Simulation summary

[EAM (force field)] Fe2Pt2Pd5 [C2/m] (remark: without LO-TO splitting): highest optical phonon frequency at Γ = 222 cm⁻¹
[PET-OMat-S (machine-learned potential)] NiGeO3 [R-3] (remark: without LO-TO splitting): highest optical phonon frequency at Γ = 661 cm⁻¹
[rVV10] SnPtS3Se [Cm] (remark: without LO-TO splitting): highest optical phonon frequency at Γ = 324 cm⁻¹
[MEAM (force field)] PdNi4 [C2/m] (remark: without LO-TO splitting): highest optical phonon frequency at Γ = 269 cm⁻¹
[MACE-MPA-0 (machine-learned potential)] Pt2Pd3Zn2 [C2/m] (remark: without LO-TO splitting): highest optical phonon frequency at Γ = 179 cm⁻¹
[PBEsol] BaMnFeP2 [I-4m2] (remark: without LO-TO splitting): highest optical phonon frequency at Γ = 424 cm⁻¹
[PBEsol] ScCu4P2 [R-3m] (remark: without LO-TO splitting): highest optical phonon frequency at Γ = 321 cm⁻¹
[PET-OMat-S (machine-learned potential)] ScFeIrRh [F-43m] (remark: without LO-TO splitting): highest optical phonon frequency at Γ = 257 cm⁻¹
[PBEsol] Pt4Ag5 [I4/mmm] (remark: without LO-TO splitting): highest optical phonon frequency at Γ = 177 cm⁻¹
[PET-MAD-S 1.6 (machine-learned potential)] Hf2CSe MAX phase (remark: without LO-TO splitting): highest optical phonon frequency at Γ = 580 cm⁻¹
[MACE-MPA-0 (machine-learned potential)] BaVNiAs2 [I-4m2] (remark: without LO-TO splitting): highest optical phonon frequency at Γ = 239 cm⁻¹
[rev-vdW-DF2] NbS2H [R3m] (remark: without LO-TO splitting): highest optical phonon frequency at Γ = 1434 cm⁻¹
[r2SCAN] LaMn3Ge2 [P63/mmc] (remark: doubtful; without LO-TO splitting): highest optical phonon frequency at Γ = 257 cm⁻¹
[PBEsol] MgHg2Se3 [Imm2] (remark: without LO-TO splitting): highest optical phonon frequency at Γ = 277 cm⁻¹
[MACE-MPA-0 (machine-learned potential)] LiBeAs [P63mc] (remark: without LO-TO splitting): highest optical phonon frequency at Γ = 464 cm⁻¹
[PET-MAD-S 1.6 (machine-learned potential)] InSn2Se4 [I-42d] (remark: without LO-TO splitting): highest optical phonon frequency at Γ = 205 cm⁻¹
[MEAM (force field)] Mn2FeCo [I-4m2] (remark: without LO-TO splitting): highest optical phonon frequency at Γ = 242 cm⁻¹
[PET-MAD-S 1.6 (machine-learned potential)] CaIr2GaSi [P4/nmm] (remark: without LO-TO splitting): highest optical phonon frequency at Γ = 426 cm⁻¹
[PBEsol] VWFe2 [P4/mmm] (remark: without LO-TO splitting): highest optical phonon frequency at Γ = 310 cm⁻¹
[r2SCAN] Ca4Ga2N [I41/amd] (remark: without LO-TO splitting): highest optical phonon frequency at Γ = 416 cm⁻¹
[PBEsol] Hf3Zn2 [P4/mmm] (remark: without LO-TO splitting): highest optical phonon frequency at Γ = 176 cm⁻¹
[PET-OMat-S (machine-learned potential)] TiMnAl2 [P4/mmm] (remark: without LO-TO splitting): highest optical phonon frequency at Γ = 320 cm⁻¹
[PET-MAD-S 1.6 (machine-learned potential)] Ga5N2P2Sb [R3m] (remark: without LO-TO splitting): highest optical phonon frequency at Γ = 625 cm⁻¹
[PBEsol] ScZrIn [I4mm] (remark: without LO-TO splitting): highest optical phonon frequency at Γ = 227 cm⁻¹
[MACE-MPA-0 (machine-learned potential)] NiRhF6 [P312] (remark: without LO-TO splitting): highest optical phonon frequency at Γ = 544 cm⁻¹
[PBEsol] La4AuAg2Ga [R-3m] (remark: without LO-TO splitting): highest optical phonon frequency at Γ = 124 cm⁻¹
[PET-OMAD-S (machine-learned potential)] La6Al7 [R-3m] (remark: without LO-TO splitting): highest optical phonon frequency at Γ = 262 cm⁻¹
[PET-OMAD-S (machine-learned potential)] Pt2CuIn4 [R-3m] (remark: without LO-TO splitting): highest optical phonon frequency at Γ = 218 cm⁻¹
[PBEsol] Au5Zn2Ga2 [C2/m] (remark: without LO-TO splitting): highest optical phonon frequency at Γ = 189 cm⁻¹
[PBEsol] TaNb5W2 [I4/mmm] (remark: without LO-TO splitting): highest optical phonon frequency at Γ = 239 cm⁻¹
[PET-MAD-S 1.6 (machine-learned potential)] Sc4GeTe4 [C2/m] (remark: without LO-TO splitting): highest optical phonon frequency at Γ = 264 cm⁻¹
[PET-OMat-S (machine-learned potential)] Ti2RuAu [P4/mmm] (remark: without LO-TO splitting): highest optical phonon frequency at Γ = 300 cm⁻¹